First-principles data

In experiments on Al (Fm-3m), the bulk modulus is 75 GPa (pure, soft). Within LDA, Al (aluminum) is found to have a bulk elastic modulus of 83 GPa.